Calculated properties

At the PET-OMat-S (machine-learned potential) level, Gd<sub>2</sub>BiO<sub>2</sub> (I4/mmm, no. 139) (+4.5% shear strain between [001] and [100]) shows an E<sub>strain</sub> of 3.220 meV atom⁻¹ and a τ<sub>shear</sub> of 1.062 GPa.
According to WC, a 2D form of SnSe (+3% biaxial strain in its plane) has an E<sub>strain</sub> of 14.69 meV atom⁻¹ and a mean in-plane stress (σ<sub>xx</sub> + σ<sub>yy</sub>)/2 (negative in compression) of 1.602 N/m.
According to r²SCAN, 2H delafossite CuAlO<sub>2</sub> (+0.8% uniaxial strain along [11-20]) has an E<sub>strain</sub> of 0.511 meV atom⁻¹ and an applied uniaxial stress (σ > 0 for tension) of 2.311 GPa.
According to PET-MAD-S 1.6+D3(BJ) (machine-learned potential), RaAg<sub>2</sub>SiS<sub>4</sub> (I222, no. 23) (+2.4% shear strain between [010] and [001]) (remark: doubtful) has an E<sub>strain</sub> of 0.406 meV atom⁻¹ and a τ<sub>shear</sub> of 0.328 GPa.
According to PET-MAD-S 1.6 (machine-learned potential), ZrTa<sub>6</sub>C<sub>7</sub> (C2/m, no. 12) (+3% biaxial strain in the (001) plane, other dimensions held) has an E<sub>strain</sub> of 36.18 meV atom⁻¹ and a mean in-plane stress (negative in compression) of 16.08 GPa.
At the r²SCAN level, Mg<sub>2</sub>Sc<sub>2</sub>Li (I4/mmm, no. 139) (+3% biaxial strain in the (100) plane, other dimensions held) shows an E<sub>strain</sub> of 11.12 meV atom⁻¹ and a mean in-plane stress (negative in compression) of 2.667 GPa.
At the SevenNet-l3i5 (machine-learned potential) level, Ga<sub>4</sub>P<sub>2</sub>AsSb (P3m1, no. 156) (+1.5% biaxial strain in the (0001) plane) shows an E<sub>strain</sub> of 3.905 meV atom⁻¹ and a mean in-plane stress (negative in compression) of 1.717 GPa.
According to SevenNet-l3i5 (machine-learned potential), Ti<sub>4</sub>Ru<sub>5</sub>Al (P4/mmm, no. 123) (+2.4% uniaxial strain along [100], other dimensions held) has an E<sub>strain</sub> of 9.061 meV atom⁻¹ and an applied uniaxial stress (σ > 0 for tension) of 8.159 GPa.
At the PET-OMat-S (machine-learned potential) level, Sc5Cu4Al (P4/mmm) (+4.5% uniaxial strain along [100]) shows an E<sub>strain</sub> of 6.381 meV atom⁻¹ and an applied uniaxial stress (σ > 0 for tension) of 2.573 GPa.
At the GGA-PBEsol level, stannite Cu<sub>2</sub>CdGeTe<sub>4</sub> (-1% uniaxial strain along [001]) shows an E<sub>strain</sub> of 0.318 meV atom⁻¹ and an applied uniaxial stress (σ > 0 for tension) of -0.337 GPa.
At the MACE-MPA-0 (machine-learned potential) level, Co<sub>3</sub>Ni<sub>3</sub>Cu<sub>2</sub> (Pmn2<sub>1</sub>, no. 31) (+1.5% shear strain between [010] and [100]) shows an E<sub>strain</sub> of 0.513 meV atom⁻¹ and a τ<sub>shear</sub> of 0.982 GPa.
At the PET-OMAD-S (machine-learned potential) level, NbGeO<sub>4</sub> (Cmmm, no. 65) (+1% biaxial strain in the (001) plane) shows an E<sub>strain</sub> of 2.758 meV atom⁻¹ and a mean in-plane stress (negative in compression) of 4.138 GPa.
According to rev-vdW-DF2, SnBiSe<sub>3</sub> (R-3, no. 148) (-1.6% biaxial strain in the (0001) plane) has an E<sub>strain</sub> of 3.569 meV atom⁻¹ and a mean in-plane stress (negative in compression) of -1.213 GPa.
According to GGA-PBEsol, Cs<sub>2</sub>ScI<sub>5</sub> (P4/mmm, no. 123) (+1.5% uniaxial strain along [001]) has an E<sub>strain</sub> of 1.004 meV atom⁻¹ and an applied uniaxial stress (σ > 0 for tension) of 0.459 GPa.
According to PET-OMat-S (machine-learned potential), L10 FeNi (P4/mmm, no. 123) (+2.4% uniaxial strain along [001], other dimensions held) has an E<sub>strain</sub> of 5.511 meV atom⁻¹ and an applied uniaxial stress (σ > 0 for tension) of 6.463 GPa.
At the PET-OMat-S (machine-learned potential) level, Mg<sub>7</sub>Se<sub>5</sub>Te<sub>2</sub> (R3m, no. 160) (+2% uniaxial strain along [11-20]) shows an E<sub>strain</sub> of 1.444 meV atom⁻¹ and an applied uniaxial stress (σ > 0 for tension) of 0.795 GPa.
According to GFN1-xTB (tight binding), InAlPAs (P3m1, no. 156) (-3% uniaxial strain along [1-100]) has an E<sub>strain</sub> of 0.117 meV atom⁻¹ and an applied uniaxial stress (σ > 0 for tension) of 0.163 GPa.
According to MACE-MPA-0 (machine-learned potential), In<sub>2</sub>Ga<sub>2</sub>P<sub>3</sub>Sb (Cm, no. 8) (-3% biaxial strain in the (010) plane) has an E<sub>strain</sub> of 15.71 meV atom⁻¹ and a mean in-plane stress (negative in compression) of -3.273 GPa.
According to PET-OMat-S+D3(BJ) (machine-learned potential), Na<sub>4</sub>HgP<sub>2</sub> (R-3m, no. 166) (-0.75% uniaxial strain along [0001]) has an E<sub>strain</sub> of 0.287 meV atom⁻¹ and an applied uniaxial stress (σ > 0 for tension) of -0.504 GPa.
According to PET-OMat-S (machine-learned potential), Ca<sub>2</sub>MgRhO<sub>6</sub> (R-3, no. 148) (-3.6% biaxial strain in the (0001) plane) (remark: not the ground state) has an E<sub>strain</sub> of 25.15 meV atom⁻¹ and a mean in-plane stress (negative in compression) of -9.514 GPa.
At the SevenNet-l3i5 (machine-learned potential) level, CsCl-type TiRu (-0.5% uniaxial strain along [111]) shows an E<sub>strain</sub> of 0.186 meV atom⁻¹ and an applied uniaxial stress (σ > 0 for tension) of -0.811 GPa.
At the r²SCAN level, brookite TiO2 (Pbca) (+1.12% shear strain between [001] and [010]) shows an E<sub>strain</sub> of 0.415 meV atom⁻¹ and a τ<sub>shear</sub> of 1.113 GPa.
According to PET-OMat-S (machine-learned potential), Ti<sub>2</sub>W<sub>5</sub> (C2/m, no. 12) (+1.6% uniaxial strain along [010], other dimensions held) has an E<sub>strain</sub> of 4.344 meV atom⁻¹ and an applied uniaxial stress (σ > 0 for tension) of 5.312 GPa.
At the CHGNet 0.3.0 (machine-learned potential) level, β-cristobalite SiO<sub>2</sub> (I-42d, no. 122) (+2.25% shear strain between [100] and [001]) shows an E<sub>strain</sub> of 0.472 meV atom⁻¹ and a τ<sub>shear</sub> of 0.336 GPa.
At the GGA-PBEsol level, Cd2Hg2Te3S (P1) (-2% uniaxial strain along [001]) (remark: doubtful: it relaxed to a cell whose proportions differ from the given one's by over 8%) shows an E<sub>strain</sub> of 0.905 meV atom⁻¹ and an applied uniaxial stress (σ > 0 for tension) of -0.430 GPa.
At the SevenNet-0 (machine-learned potential) level, Hf<sub>4</sub>C<sub>2</sub>AsSe (P-6m2, no. 187) (-2.25% biaxial strain in the (0001) plane) shows an E<sub>strain</sub> of 12.23 meV atom⁻¹ and a mean in-plane stress (negative in compression) of -5.515 GPa.
At the MACE-MPA-0 (machine-learned potential) level, Ga2ScAl3N4P2 (Cm) (-1% biaxial strain in the (001) plane) shows an E<sub>strain</sub> of 1.578 meV atom⁻¹ and a mean in-plane stress (negative in compression) of -1.737 GPa.
According to MACE-MPA-0 (machine-learned potential), Fe<sub>5</sub>Si (P-62m, no. 189) (-0.5% biaxial strain in the (0001) plane) has an E<sub>strain</sub> of 0.540 meV atom⁻¹ and a mean in-plane stress (negative in compression) of -1.530 GPa.
At the EAM (force field) level, PtNi6Au (P4/mmm) (-2.25% biaxial strain in the (001) plane) shows an E<sub>strain</sub> of 7.403 meV atom⁻¹ and a mean in-plane stress (negative in compression) of -4.672 GPa.
At the SevenNet-0 (machine-learned potential) level, Ga2CrTeO8 (Cmmm, no. 65) (-1.2% biaxial strain in the (001) plane) shows an E<sub>strain</sub> of 2.557 meV atom⁻¹ and a mean in-plane stress (negative in compression) of -3.232 GPa.
At the r²SCAN level, chalcopyrite ZnSiAs<sub>2</sub> (I-42d, no. 122) (-3.6% biaxial strain in the (110) plane) shows an E<sub>strain</sub> of 30.51 meV atom⁻¹ and a mean in-plane stress (negative in compression) of -6.407 GPa.
According to N12, Sn<sub>3</sub>Si<sub>2</sub> (R3m, no. 160) (+1.6% uniaxial strain along [11-20], other dimensions held) has an E<sub>strain</sub> of 2.089 meV atom⁻¹ and an applied uniaxial stress (σ > 0 for tension) of 1.601 GPa.